Calculated properties

TiN(111), with a full layer of O in the places of the next N, and H on one O in three, reaction O-H* + Ru(tmm)(CO)3 → O-Ru(CO)3(tmm·H)* (Ru(tmm)(CO)3 = tricarbonyl(trimethylenemethane)ruthenium) at a full inhibitor layer of trimethoxy(propyl)silane (bound by Si(nPr)(OMe)3 + H* → SiC5H13O2* + CH4O; 1.8 per nm²), less one molecule per cell,, 1.62 nm² cell; optB88-vdW//r²SCAN+rVV10 (remark: not checked against measurements); E(adsorbed products) − E(separated reactants): -0.91 eV